First-principles data

gas-phase ligand exchange Ga(CH3)3 + Al(N(CH3)2)3 → Ga(N(CH3)2)(CH3)2 + Al(N(CH3)2)2(CH3); ωB97X-D3(BJ); Ga-N distance (new bond in the first product) 1.83 Å; Ga-N Mayer bond order (new bond in the first product) 1.11; Hirshfeld charge on the Ga in the first product 0.51 e; Al-C distance (new bond in the second product) 1.95 Å; Al-C Mayer bond order (new bond in the second product) 1.10; Hirshfeld charge on the Al in the second product 0.57 e
TS of Ga–N bond cleavage by OH⁻ in water, for the GaCl₂(H₂O)–NHGa(OH)₂(H₂O) cluster model of GaN, 3 further explicit waters, etchant at 1 mol/L, hydrolysis; at this point: Ga-N breaks; B3LYP-D4/C-PCM; Ga-N distance (bond to the leaving group) 2.883 Å; magnitude of the imaginary frequency 140 cm-1